First-principles data

| formula | symmetry | case | method | remark | result |
|---|---|---|---|---|---|
| CuMg$_{5}$ | - | (10$\bar{1}$0)-cut slab, film thickness ca. 9 Å, Miller–Bravais indices {11-20} in the hexagonal parent, In substitution at the outermost Mg positions | sX-LDA | - | N(E) within ~0.2 eV of E$_{F}$ 0.303 states/eV per atom |
| Se$_{6}$Sn$_{2}$V | P$\bar{3}$1m, No. 162 | - | MS0 | doubtful: the cells may differ in a second way, such as a distortion that only some of them made, so their differences needn't come from the stated change | N(E) within ~0.2 eV of E$_{F}$ 0.353 states/eV per atom |
| HfTaS2Se2 | C2/m | - | MS0 | - | N(E) within ~0.2 eV of E$_{F}$ 0.364 states/eV per atom |
| CoSe$_{2}$ | P$\bar{3}$m1, No. 164 | free-standing 2D crystal, 1L nanosheet | HSE06 hybrid DFT | - | N(E) within ~0.2 eV of E$_{F}$ 0.315 states/eV per atom |
| La3ZnIn2 | P-3m1 | (11-20) surface, 8.1 Å film | r²SCAN+SOC | - | N(E) within ~0.2 eV of E$_{F}$ 1.018 states/eV per atom |
| AlF$_{6}$K$_{2}$ | - | (10$\bar{1}$0)-cut slab, with a thickness of about 10 Å, orientation given in the ordered crystal's own axes | DFT (PBEsol) | - | N(E) within ~0.2 eV of E$_{F}$ 1.516 states/eV per atom |
| NbNi$_{3}$ | R$\bar{3}$m, No. 166 | (0001) surface, slab thickness = 12.8 Å | r²SCAN+rVV10 | - | N(E) within ~0.2 eV of E$_{F}$ 0.455 states/eV per atom |
| BaO$_{8}$Ru$_{2}$ | C2/m, No. 12 | (110) surface, slab thickness = 9.4 Å | DFT (PBEsol) | - | N(E) within ~0.2 eV of E$_{F}$ 0.759 states/eV per atom; near-E$_{F}$ spin polarization 75.42 %; largest local spin magnetic moment μ$_{spin}$ 0.466 μ_B |
| Zr2PdSi2 | Immm | (100) surface, 5.7 Å film | DFT-LDA | - | N(E) within ~0.2 eV of E$_{F}$ 0.668 states/eV per atom |
| MgSr$_{2}$Zn | - | (110)-cut slab, ~8 Å thick, outermost Mg replaced by Ga | DFT (PBEsol) | doubtful | N(E) within ~0.2 eV of E$_{F}$ 1.035 states/eV per atom |
| AlTa$_{3}$ | Cmcm, No. 63 | (010) surface, slab thickness = 14.2 Å | HISS+SOC | - | N(E) within ~0.2 eV of E$_{F}$ 0.503 states/eV per atom |
| As$_{2}$Sc$_{3}$Se | Immm, No. 71 | (010) surface, slab thickness = 10.8 Å | r2SCAN meta-GGA | - | N(E) within ~0.2 eV of E$_{F}$ 0.278 states/eV per atom |
| TaTe$_{2}$ | P$\bar{6}$m2, No. 187 | free-standing 2D crystal, 2-layer | r²SCAN+D3(BJ) | - | N(E) within ~0.2 eV of E$_{F}$ 0.855 states/eV per atom |
| IrRh4In5 | P4/mmm | - | r2SCAN meta-GGA | - | N(E) within ~0.2 eV of E$_{F}$ 0.342 states/eV per atom |
| CrV$_{11}$ | Cmmm, No. 65 | (010) surface, slab thickness = 18.8 Å | DFT-LDA | - | N(E) within ~0.2 eV of E$_{F}$ 1.626 states/eV per atom |
| Ga$_{2}$MgPt$_{2}$Zn$_{2}$ | R$\bar{3}$m, No. 166 | (11$\bar{2}$0) surface, slab thickness = 4.3 Å | r²SCAN+D3(BJ)-ATM | - | N(E) within ~0.2 eV of E$_{F}$ 0.448 states/eV per atom |
| BaPt$_{4}$Si$_{4}$ | I4/m, No. 87 | (001) surface, slab thickness = 4.6 Å | optB88-vdW | doubtful | N(E) within ~0.2 eV of E$_{F}$ 0.365 states/eV per atom |
| GeLaPt$_{2}$ | Cmcm, No. 63 | - | DFT (PBEsol) | - | N(E) within ~0.2 eV of E$_{F}$ 0.712 states/eV per atom |
| Ag$_{3}$AuBa$_{3}$ | - | (100)-cut slab, ~11 Å thick, indexed on the ordered crystal's axes, outermost Ag replaced by Cd | DFT (PBEsol) | - | N(E) within ~0.2 eV of E$_{F}$ 0.679 states/eV per atom |
| La$_{2}$P$_{3}$Pd$_{4}$ | I$\bar{4}$m2, No. 119 | (100) surface, slab thickness = 6.2 Å | r2SCAN meta-GGA | - | N(E) within ~0.2 eV of E$_{F}$ 0.432 states/eV per atom |
| Ag$_{4}$Pd$_{5}$Zn | P4/mmm, No. 123 | (110) surface, slab thickness = 4.0 Å | r2SCAN meta-GGA | - | N(E) within ~0.2 eV of E$_{F}$ 0.475 states/eV per atom |
| CaAuCuGe2 | I-4m2 | (100) surface, 4.2 Å film | HSE06 hybrid DFT | doubtful | N(E) within ~0.2 eV of E$_{F}$ 0.306 states/eV per atom |
| PtPd2Al | I4/mcm | (101) surface, 11.1 Å film | mBEEF | - | N(E) within ~0.2 eV of E$_{F}$ 0.577 states/eV per atom |
| C$_{3}$Cr$_{2}$Ti$_{2}$ | C2/m, No. 12 | - | r2SCAN meta-GGA | - | N(E) within ~0.2 eV of E$_{F}$ 0.635 states/eV per atom |
| Ta2WTiC4 | I-4m2 | (100) surface, 8.8 Å film | HSE06 hybrid DFT | doubtful | N(E) within ~0.2 eV of E$_{F}$ 0.303 states/eV per atom |
| AgBaSb | - | (100)-cut slab, ~7 Å thick, indexed on the ordered crystal's axes, outermost Ag replaced by Cu | DFT (PBEsol) | - | N(E) within ~0.2 eV of E$_{F}$ 0.548 states/eV per atom; near-E$_{F}$ spin polarization 22.07 %; largest local spin magnetic moment μ$_{spin}$ 0.036 μ_B |
| L12 MnPd$_{3}$ | - | (111) surface, slab thickness = 6.7 Å | HISS | doubtful | N(E) within ~0.2 eV of E$_{F}$ 0.366 states/eV per atom; near-E$_{F}$ spin polarization -15.25 % |
| CoGe$_{2}$RuSr | I$\bar{4}$m2, No. 119 | (100) surface, slab thickness = 6.2 Å | HSE06 hybrid DFT | - | N(E) within ~0.2 eV of E$_{F}$ 0.257 states/eV per atom |
| IrPdRu | P3m1, No. 156 | (11$\bar{2}$0) surface, slab thickness = 8.1 Å | r2SCAN meta-GGA | - | N(E) within ~0.2 eV of E$_{F}$ 1.224 states/eV per atom |
| Ag3Cu | P4/nmm | (100) surface, 4.3 Å film | DFT (PBEsol) | - | N(E) within ~0.2 eV of E$_{F}$ 0.289 states/eV per atom |
| Pd2Cu7 | P-31m | (0001) surface, 12.5 Å film | DFT (PBEsol) | - | N(E) within ~0.2 eV of E$_{F}$ 0.356 states/eV per atom |
| Ba$_{2}$NiO$_{4}$ | I4/mmm, No. 139 | (001) surface, slab thickness = 12.9 Å | DFT-LDA | - | N(E) within ~0.2 eV of E$_{F}$ 1.094 states/eV per atom |